DFT results

C$_{5}$H$_{6}$O$_{6}$U (No. 14) was studied in r²SCAN+rVV10, where its hole mass (along b) equals 9.6 m_e and its hole mass (at 11° from [101]) equals 28 m_e. LiSrIrF$_{6}$ (No. 149) was studied in r²SCAN, where its hole mass (along c) equals 48 m_e. RaSrAl$_{4}$O$_{8}$ (No. 44) was studied in r²SCAN, where its hole mass (along c) equals 2.4 m_e and its hole mass (along a) equals 13 m_e. K$_{2}$Fe$_{2}$NpO$_{6}$ (No. 8) was studied in r²SCAN+U, where its hole mass (along b) equals 22 m_e. Within r²SCAN, Rb$_{3}$AgO$_{3}$ (No. 2) is found to have a hole mass (along [10−1]) of 6.5 m_e, a hole mass (at 8° from b) of 13 m_e and a hole mass (at 23° from [101]) of 47 m_e. Within r²SCAN+U, SrGe$_{2}$VO$_{7}$ (No. 5) is found to have a hole mass (at 2° from [101]) of 7.5 m_e, a hole mass (at 20° from [10−1]) of 33 m_e and a hole mass (along b) of 39 m_e. distorted infinite-layer CaFeO$_{2}$ was studied in r²SCAN+U, where its hole mass (in the ab plane) equals 5.5 m_e and its hole mass (along c) equals 2.3 m_e. Ag$_{2}$MnGeSe$_{4}$ (No. 31) was studied in r²SCAN+rVV10, where its hole mass (along a) equals 0.38 m_e, its hole mass (along c) equals 2.6 m_e and its hole mass (along b) equals 3.4 m_e. Within r²SCAN+U+rVV10, Ti2ICl3 (Pmn21) is found to have a hole mass (along a) of 5.8 m_e and a hole mass (along b) of 7.8 m_e. Within r²SCAN+rVV10, C$_{6}$H$_{5}$N$_{2}$NaO$_{6}$ (No. 5) is found to have a hole mass (along c) of 1.2 m_e. CsHfPS$_{5}$ (No. 2) was studied in r²SCAN+rVV10, where its hole mass (at 17° from [1−1−1]) equals 2.3 m_e, its hole mass (at 14° from [11−1]) equals 2.9 m_e and its hole mass (at 17° from [101]) equals 4.7 m_e. Ni$_{2}$SbO$_{3}$ (No. 2) was studied in r²SCAN+U, where its hole mass (at 11° from c) equals 1.8 m_e, its hole mass (at 22° from a) equals 3.7 m_e and its hole mass (at 11° from the normal to the ac plane) equals 10 m_e.